At the r2SCAN+rVV10 level, Pd2PrSn4(101) in No. 63 shows a vacuum work function of 4.19 eV.
At the r2SCAN meta-GGA level, O7V3(110) in No. 139 shows a vacuum work function of 5.50 eV.